First-principles data

Ir2Ba3O9 in R-3c, No. 167, temperature: 100, grain: 150; DFT-r2SCAN; share of the heat-carrying phonons' scattering that is by four-phonon collisions at 100 K by the Boltzmann equation in r2SCAN: 3.0 %; free path beyond which half of the heat is carried at 100 K by the Boltzmann equation in r2SCAN: 58.1 nm